First-principles data

C11b WSi2 with Ni substituted on W sites at the (114)[1-10] symmetric tilt grain boundary, 1 solute atom per 0.82 nm² by RPBE (remark: not checked against measurements) → solute segregation energy to the energetically preferred site from a substitutional site in bulk WSi2 (negative if bound) -1.59 eV